## α-cristobalite SiO2(101) with 4.9 single silanols per nm², band of the rock of CH3 bonded to Si (the highest in wavenumber of 3 such; 3 modes per cell) at the reacting site before the step O-SiMe3* + AlCl3 → O-AlCl2* + SiMe3Cl (earlier: SiMe3(NMe2) binds at O-H and loses NMe2 as HNMe2), 1.6 nm² cell
r2SCAN+rVV10 results
remark: not checked against measurements
infrared intensity (per cell, field normal to the surface): 15 km/mol